[PET-OMat-S (machine-learned potential)] WMoIrAg (Pmm2): bulk modulus B = 243 GPa
[rev-vdW-DF2] zinc blende GaSb (F-43m): bulk modulus B = 45 GPa [measured: bulk modulus 57 GPa (zincblende)]